DFT results

Within DFT-HSE06, an added N atom (bonded to 1 O at 1.50 Å, 2 Al at 1.88 to 1.94 Å and 1 Zn at 2.19 Å; 2.1 Å into the amorphous Al2O3 from the interface) at an O vacancy with 2 N in place of 2 O beside it (charge +2; 1.2 Å into the amorphous Al2O3 from the interface) in a stack of bilayer of a-Al2O3 on top of a-InGaZn4O7 (remark: one small model of the interface; includes a wider rearrangement of the stack) is found to have a net charge on N from ground-state IAO population analysis of -0.74 e. In-doped zinc-blende GaN (4.17% of cations replaced) (stress-free, one quasi-random Ga46In2N48 cell) was studied in r2SCAN+rVV10, where its cell volume normalized per cation site equals 22.93 Å³.